First-principles data

r2SCAN+rVV10 predicts that the reaction CH3* + H* → CH4(g) (recombinative desorption) at two neighbouring top atoms (Si-CH3 and Si-H) on otherwise H-covered Si(111) (1.15 nm² cell) (remark: not checked against measurements; a state with two lone dangling bonds may have a lower, spin-polarized form) has a reaction energy (to the separated products) of 2.13 eV, a reaction energy (to the adsorbed products, before desorption) of 2.03 eV and a desorption energy of the gaseous product of 0.10 eV. r2SCAN gives an O atom (bonded to 2 Ga and 1 Zn; 2.76 Å from the defect) at interstitial H (charge -1; as H on metal; nearest metals In at 1.8 Å, Ga at 3.0 Å, Ga at 3.0 Å, In at 3.0 Å and Zn at 3.1 Å) in InGaZnO4 in a low-density amorphous state at 4.75 g/cm³ (remark: such values missed their lab check; a learned potential made the glass; usually not the lowest form at this charge) a quadrupole coupling C_Q of ¹⁷O of 5.25 MHz and a field-gradient asymmetry η of 0.49. RPBE + Boltzmann transport predicts that tetragonal tungsten disilicide (remark: the same calculation in r2SCAN missed its lab check) has a phonon-limited resistivity at 673 K (along a) of 38.0 μΩ cm, a phonon-limited resistivity at 673 K (along c) of 24.7 μΩ cm and a phonon-limited resistivity at 673 K (averaged over directions) of 32.2 μΩ cm. r2SCAN+rVV10//rev-vdW-DF2 gives cyclo[CCCH2CHCHCCHCH]_ads → cyclo[CCCHCHCCHCHCH]_ads + H_ads at the rhodium (111) surface (remark: not checked against measurements; the slab's lower magnetic state isn't used) a reaction energy (each species adsorbed separately) of -0.42 eV. r2SCAN gives the tetragonal (P42/nmc) phase of HfO2 doped with Gd on 12.5% of cation sites, with 3.12% of the O sites vacant for charge compensation (in-plane cell vectors of the polar phase's (001) plane scaled by +2% biaxial strain, own orientation of lowest energy, one special quasi-random Hf28Gd4O62 cell) (remark: not checked against measurements; the tetragonal cell is distorted, and is tetragonal only on average) a mean optical permittivity of 4.52. PBEsol gives diffusion of the Na_Mg-V_Mg complex in magnesia (Fm-3m) (path: the lowest for long-range travel, charge -3) (remark: the pair may not be bound; a rival form or path lies close; not checked against measurements) a migration volume (positive if pressure raises the barrier) of 3.9 Å³, a slope of the migration barrier with tensile biaxial strain in the (001) plane (minimum over orientations) of -143 meV/%, a slope of the migration barrier with tensile biaxial strain in the (001) plane (maximum over orientations) of -8 meV/%, a slope of the migration barrier with tensile strain under uniaxial stress along [110] (minimum over orientations) of -156 meV/% and a slope of the migration barrier with tensile strain under uniaxial stress along [110] (maximum over orientations) of 22 meV/%. PBEsol ΔSCF on r2SCAN+rVV10 geometries gives an O atom (bonded to C, and to Al and Ru of the surface) of intact adsorbed acetic acid on bare RuAl(110) (coverage 1.00 per nm²) (remark: its lab check passed, but had no case like this) a core-level O 1s binding energy (from the Fermi level, calibrated to one measured line) of 531.65 eV. r2SCAN on HSE06 geometries predicts that a vacancy of O in cubic Y2O3 (Ia-3) (charge +1, spin 1/2, about C1 symmetry, nucleus: O with 4 Y at 2.24 to 2.34 Å, 4.54 Å from the atom with the most spin) (remark: in a test radical the isotropic part was over 25% off the all-electron value) has an isotropic ¹⁷O hyperfine coupling a of -9.33 MHz and an axial ¹⁷O hyperfine coupling b (A∥ = a + 2b) of -2.56 MHz.